DFT results

At the r2SCAN meta-GGA level, trigonal LaZrBiO₆ (P312, #149) shows an E_form of -2.62 eV atom⁻¹.

According to HSE06 hybrid DFT, tetragonal K₂HgSnSe₄ (I-42m, #121) (+1.5% (001) biaxial strain) (remark: without LO-TO splitting) has a highest phonon wavenumber at q = 0 (without LO–TO splitting) of 243 cm^-1.